GGA-PBE predicts that Sc$_2$CO (space group P-6m2) has an electronic DOS in a window of about ±0.2 eV centered on the Fermi energy of 0.070 states/eV per atom. GGA-PBEsol gives the ordered Ge$_{0.5}$Si$_{0.5}$O$_2$(0 0 1) surface (space group P-42$_1$m) (5.6 Å film) an ionisation energy of 8.03 eV.